tetragonal Mg4Pt3In (#123) | DFT (LDA) (remark: doubtful: it includes the strain energy of another functional's geometry) | E_f: -0.68 eV per atom
rhombohedral Sb2Te3 (#166), +3.38% shear, axes [1-100] and [0001] | r2SCAN+D3(BJ) | computed smallest direct gap: 0.277 eV